Computed values

| crystal | symmetry | method | spontaneous magnetization [T] | spin polarization ratio at the Fermi level [%] |
|---|---|---|---|---|
| VCo | Pm-3m | r2SCAN | 0.95 | 63 |
| MnNi9Zn2 | P4/mmm | r2SCAN | 0.70 | -42 |